Computed values

compound  symmetry  system  method  average volume per atom [Å3/atom]
Y2HfTiO7  Cm  pressure: 5 GPa  MACE-MPA-0 (machine-learned potential)  12.4